Simulation summary

MN15-L predicts that tetragonal NiCu4Pt2Rh (I4/mmm) (-1% isotropic strain within the (001) plane) has a density of states within about 0.2 eV of the Fermi level of 1.161 states/eV per atom.

MACE-MPA-0 (machine-learned potential) predicts that rhombohedral SrB2PbSe6 (R-3) has a volume of 28.5 Å³/atom.

PET-OMat-S (machine-learned potential) predicts that TaMoC2 (P-6m2) (+2.25% shear strain between [0001] and [11-20]) has an energy relative to the unstrained cell of 2.904 meV/atom and a shear stress of 3.657 GPa.

optB88-vdW gives V5W3Pd4 (Imm2) (remark: doubtful: it includes the strain energy of another functional's geometry) a formation energy of -0.12 eV/atom.